r²SCAN+SOC gives hexagonal SnMnSc (P-62m) a magnetic anisotropy constant K of 0.26 MJ/m³ and a MAE of 0.10 meV per magnetic atom.

r²SCAN+SOC gives tetragonal FeSrGe3 (I4mm) a magnetic anisotropy constant K of -1.24 MJ/m³ and a MAE of -0.77 meV per magnetic atom.

r²SCAN+SOC predicts that monoclinic Al2Pd8Fe (C2/m) has a magnetic anisotropy constant K of 0.0075 MJ/m³ and a MAE of 0.0075 meV per magnetic atom.

r²SCAN+SOC predicts that V2Fe4GeSi (P4/mmm) has a magnetic anisotropy constant K of 0.012 MJ/m³ and a MAE of 0.0017 meV per magnetic atom.

r²SCAN+SOC gives orthorhombic CuNi3 (Cmmm) a magnetic anisotropy constant K of 0.059 MJ/m³ and a MAE of 0.0053 meV per magnetic atom.

r²SCAN+SOC gives hexagonal Al3CoZr3Ge2 (P-62m) a magnetic anisotropy constant K of 0.13 MJ/m³ and a MAE of 0.12 meV per magnetic atom.

r²SCAN+SOC predicts that trigonal Al2Cr3VC2 (P3m1) has a magnetic anisotropy constant K of 0.18 MJ/m³ and a MAE of 0.034 meV per magnetic atom.

r²SCAN+SOC predicts that orthorhombic Fe3Cr5 (Cmmm) has a magnetic anisotropy constant K of 0.41 MJ/m³ and a MAE of 0.032 meV per magnetic atom.